Calculations on vacancy-mediated Li diffusion in titanium trialuminide (I4/mmm, #139) (occupying the Al lattice site, associated with a missing Al atom) with DFT-r2SCAN yield a Bader charge of Li in the lowest-energy configuration of 0.84 e, a magnetic moment of the lithium atom in the minimum-energy configuration of 0.0 Bohr magnetons, a relaxation volume in the lowest-energy state of -0.1 Å^3, a closest Li-Al contact in the lowest-energy structure of 2.74 Å and a closest Li-Ti contact in the lowest-energy structure of 2.79 Å.

With DFT-r2SCAN, we obtain for Li on Ru's site at the top of the slip by 1/3[-12-10] on (10-10) in elemental ruthenium (P6$_3$/mmc, #194) a QTAIM charge of Li in the site adjacent to the fault plane of 0.84 e, a d$_{min}$(Li–X) at the site nearest the fault plane, X = any neighboring atom of 2.528 Å, a Bader charge of Li far from the fault of 0.83 e, a Li nearest-neighbour distance far from the fault plane of 2.652 Å and a relaxation volume Ω$_{rel}$ in the bulk-like region distant from the fault of -1.2 Å^3.

With DFT-r2SCAN, we obtain for an interstitial Li atom (Li$_{\mathrm{i}}$) in zinc monoxide (charge +1, atom: Li with 3 O at 1.92 Å and 6 Zn at 2.40 to 2.48 Å, part of the defect) a Li Bader charge q (ground state) of 0.84 e.

Calculations on interstitial Li in amorphous SiOCN containing 11% H (net charge 0, mean of the cells) with DFT-r2SCAN (remark: the glass is a bond-switching model; charge or spin leaves the guest in some cells) yield a Bader atomic charge of Li at the TS of the hop of 0.91 e, a total magnetization at the diffusion saddle point of 1 Bohr magnetons, a d$_{NN}$(Li) at the migration transition state of 1.94 Å and an elastic strain energy of the glass network at the migration transition state of 3.93 eV.

With DFT-r2SCAN, we obtain for Li migration by the interstitial mechanism in WN (Pm-3m) a Bader charge of Li in the lowest-energy configuration of 0.87 e, a magnetic moment of the lithium atom in the minimum-energy configuration of 0.0 Bohr magnetons, a relaxation volume in the lowest-energy state of 2.3 Å^3 and a closest Li-N contact in the lowest-energy structure of 2.04 Å.

With DFT-r2SCAN, we obtain for an interstitial Li atom (Li$_{\mathrm{i}}$) in TiAlN$_2$ (I4$_1$/amd, #141) (alloy with an ordered atomic arrangement) a Li Bader charge of 0.78 e, a Li magnetic moment of 0.0 Bohr magnetons, a V$_{rel}$ of 8.8 Å^3, a closest Li-N contact of 1.78 Å, a closest Li-Ti contact of 2.04 Å and a closest Li-Al contact of 2.06 Å.

Calculations on Li/1T-SnS$_2$ monolayer with one upper-face S monovacancy (one Li atom, no substrate) (initial adsorption site, atom arriving from below) with r2SCAN+rVV10 yield a net Bader charge of Li of 0.91 e, a local magnetic moment on the Li atom from Hirshfeld partitioning of 0.01 Bohr magnetons, a total magnetisation of 1 Bohr magnetons and a shortest Li–S distance d$_{min}$ of 2.37 Å.

With DFT-r2SCAN, we obtain for an extra Li atom in amorphous CaMgSi2O6 (charge +1, mean over cells) (remark: a learned potential made the glass) a Bader net charge q$_B$ of Li at the initial site of the migration path of 0.91 e, a total spin moment at the initial state (IS) of the hop of 0 Bohr magnetons, a shortest interatomic distance to Li in the initial state of migration of 1.95 Å and an E$_{strain}$ of the glass (initial state of migration) of 0.92 eV.

Calculations on an added lithium atom in densified amorphous SiO$_2$ (net charge 0, mean of the cells) with DFT-r2SCAN (remark: the glass is a bond-switching model; charge or spin leaves the guest in some cells) yield a Bader net charge q$_B$ of Li at the initial site of the migration path of 0.91 e, a total spin moment at the initial state (IS) of the hop of 1 Bohr magnetons, a shortest interatomic distance to Li in the initial state of migration of 1.86 Å and an E$_{strain}$ of the glass (initial state of migration) of 3.30 eV.

Calculations on interstitial Li at the single Shockley stacking fault (3,1) on (0001) in carborundum (P6$_3$mc, #186) (4H polytype, Zhdanov notation read towards the Si face, charge state +1) with DFT-r2SCAN yield a Li Bader charge (most energetically favorable site at or next to the fault plane) of 0.81 e, a nearest-neighbor distance of Li at the lowest-energy site in or adjacent to the fault of 1.888 Å, a Bader charge of Li far from the fault of 0.81 e and a Li nearest-neighbour distance far from the fault plane of 1.888 Å.

Calculations on Li_W in a-WN (avg. over sites) with DFT-r2SCAN (remark: a learned potential made the glass) yield a net Bader charge of Li of 0.88 e, a QTAIM atomic volume of Li of 3.0 Å^3, an atomic magnetic moment of Li of 0.0 Bohr magnetons and a nearest-neighbor distance of Li of 2.02 Å.

With DFT-r2SCAN, we obtain for an extra Li atom in amorphous SiO2 (charge +1, mean over cells) (remark: a learned potential made the glass) a Bader net charge q$_B$ of Li at the initial site of the migration path of 0.92 e, a total spin moment at the initial state (IS) of the hop of 0 Bohr magnetons, a shortest interatomic distance to Li in the initial state of migration of 1.94 Å and an E$_{strain}$ of the glass (initial state of migration) of 0.53 eV.

With DFT-r2SCAN, we obtain for Li on Ti's site in TiTaN2 (I41/amd) (an ordered alloy) a Li Bader charge of 0.89 e, a Li magnetic moment of 0.0 Bohr magnetons, a V$_{rel}$ of -1.4 Å^3 and a closest Li-N contact of 2.07 Å.

With r2SCAN+rVV10, we obtain for one Li atom on a substrate-free 1H-WSe$_2$ single layer with an isolated Se vacancy in the upper atomic plane of Se (initial adsorption site, atom arriving from below) a net Bader charge of Li of 0.90 e, a local magnetic moment on the Li atom from Hirshfeld partitioning of 0.00 Bohr magnetons, a total magnetisation of 1 Bohr magnetons and a shortest Li–Se distance d$_{min}$ of 2.46 Å.

Calculations on Li migration by the vacancy mechanism in Rh (Fm-3m) (on Rh's site, paired with a vacancy of Rh) with DFT-r2SCAN yield a Bader charge of Li in the lowest-energy configuration of 0.85 e, a magnetic moment of the lithium atom in the minimum-energy configuration of 0.0 Bohr magnetons, a relaxation volume in the lowest-energy state of -6.7 Å^3 and a closest Li-Rh contact in the lowest-energy structure of 2.66 Å.

With DFT-r2SCAN, we obtain for Li interstitial in a-La$_2$Si$_2$O$_7$ (net charge +1, mean of the cells) (remark: a learned potential made the glass) a Bader atomic charge of Li at the TS of the hop of 0.90 e, a total magnetization at the diffusion saddle point of 0 Bohr magnetons, a d$_{NN}$(Li) at the migration transition state of 1.81 Å and an elastic strain energy of the glass network at the migration transition state of 0.80 eV.